Computed values

We ran DFT-HSE06 on a Cr atom occupying a Hf lattice site in HZO (Pc) (polar orthorhombic phase, Hf and Zr in alternate (001) planes, charge -2, spin 2, about C1 symmetry) and found that its N↑ − N↓ summed over all Cr atoms is 3.73 electrons, its N↑ − N↓ summed over all Hf atoms is 0.01 electrons, its N↑ − N↓ summed over all O atoms is 0.23 electrons and its N↑ − N↓ summed over all Zr atoms is 0.03 electrons.
We ran PBEsol on HSE06 geometries on a complex of Cr at an interstitial site and In at a substitutional site in diamond cubic silicon (Fd-3m) (charge 0, spin 5/2, about C3v symmetry) and found that its N↑ − N↓ summed over all Cr atoms is 3.29 electrons, its N↑ − N↓ summed over all In atoms is 0.07 electrons and its N↑ − N↓ summed over all Si atoms is 1.64 electrons.
When a Cr atom occupying a Si lattice site in sinoite (disilicon dinitride oxide) (charge 0, spin 1, about C1 symmetry) is calculated with r²SCAN on HSE06 geometries, the N↑ − N↓ summed over all Cr atoms is 1.85 electrons, the N↑ − N↓ summed over all N atoms is 0.06 electrons, the N↑ − N↓ summed over all O atoms is 0.03 electrons and the N↑ − N↓ summed over all Si atoms is 0.06 electrons.